compound; case; theory; remark; Bader charge on the reacting Al atom in the transition state [e]; Bader charge on the reacting H atom in the transition state [e]
amorphous Al2O3 with 7.2 OH per nm²; "reaction C3H9OSi* + H* → C3H10OSi at a full inhibitor layer of (diethylamino)trimethylsilane (bound by SiMe3(NEt2) + H* → SiC3H9* + C4H11N; 2.7 per nm²), 1.11 nm² cell"; r2SCAN+rVV10; "one patch of a glass that a learned potential made; the slab has a lower form"; 2.59; 0.64